First-principles data

Q: What does PBEsol give for the band of the antisymmetric C-H stretch of CH3 bonded to O (the higher in wavenumber of 2 such; 2 modes per cell) at the reacting site after the step Si-H* + Si(nPr)(OMe)3 → Si-Si(nPr)(OMe)2* + MeOH on Si(100)-(2×1):H with one H bonded to each Si of every dimer (1.2 nm² supercell) (remark: the product may have lower forms)?
A: The average length of the stretching bonds is 1.104 Å.

Q: What does r2SCAN+rVV10 give for the band of the Si-O stretch of OH bonded to Si (mixed with the motion of the slab's own bonds; 4 modes per cell) at the reacting site before the step O-H* + SiMe3(NMe2) → O-SiMe2(NMe2)* + CH4 on a-SiO<sub>2</sub> (4.1 OH/nm²) (1.5 nm² supercell) (remark: one small patch, and a learned potential made the glass)?
A: The average length of the stretching bonds is 1.619 Å, the longitudinal Cartesian force constant between the bonded atoms is 28.0 eV/Å² and the proportion of the band due to the named motion is 62 %.

Q: What does rev-vdW-DF2 give for the band of the N-C stretch of CH2 bonded to C and N (mixed with the N-C stretch of CH3 bonded to N; rock of CH3 bonded to C; 2 modes per cell) at the reacting site after the step N-H* + Hf(NEtMe)4 → N-Hf(NEtMe)3* + HNEtMe on β-phase Si<sub>3</sub>N<sub>4</sub> (0001) surface with areal densities of 6.0 NH<sub>2</sub>/nm² and 6.0 NH/nm² (1.5 nm² supercell) (remark: the product may have lower forms)?
A: The average length of the stretching bonds is 1.458 Å.

Q: What does rev-vdW-DF2 give for the band of the S-C stretch of CH2 bonded to C and S (mixed with the rock of CH3 bonded to C; skeletal bend at Hf bonded to six O and S; one mode per cell) at the reacting site after the step OH* + EtSH → SEt* + H2O on (-111) facet of monoclinic HfO<sub>2</sub> hydroxylated to 2.3 terminal and 2.3 bridging OH sites per nm² (1.3 nm² supercell) (remark: the product may have lower forms)?
A: The average length of the stretching bonds is 1.839 Å.

Q: What does rev-vdW-DF2 give for the band of the N-H stretch of NH bonded to Al and Hf (one mode per cell) at the reacting site after the step N-H* + Hf(NMe2)4 → N-Hf(NMe2)3* + HNMe2 on AlN(10-10) surface with each top-layer Al capped by one NH<sub>2</sub> and each top-layer N by one H (0.9 nm² supercell) (remark: the product may have lower forms)?
A: The average length of the stretching bonds is 1.033 Å.

Q: What does PBEsol give for the band of the C-H stretch of CH bonded to three C (4 modes per cell) at the reacting site after the step C-H* + MoO2Cl2 → C-MoO2Cl* + HCl on diamond C(111):H surface (one H per top-layer C) (0.9 nm² supercell) (remark: the product may have lower forms)?
A: The average length of the stretching bonds is 1.110 Å.

Task: estimate the r2SCAN+rVV10 result for the band of the antisymmetric P-H stretch of PH2 bonded to P (one mode per cell) at the reacting site after the step PH3(g) + H* → PH2* + H2(g) (at a surface P atom; with one H on each dimer) on H-covered In0.5Ga0.5P(001)-2×2 (1.3 nm² supercell) (remark: the product may have lower forms).
Answer: average length of the stretching bonds 1.421 Å and longitudinal Cartesian force constant between the bonded atoms 19.8 eV/Å²

Task: estimate the rev-vdW-DF2 result for the band of the Mo-Cl stretch of Cl bonded to Mo (mixed with the skeletal bend at Mo bonded to Cl and three O; one mode per cell) at the reacting site after the step O-H* + MoO2Cl2 → O-MoO2Cl* + HCl on Ge(100)-(2×1), with one OH and one H on each dimer, and every OH on the same side of the row (1.3 nm² cell) (remark: the product may have lower forms).
Answer: average length of the stretching bonds 2.312 Å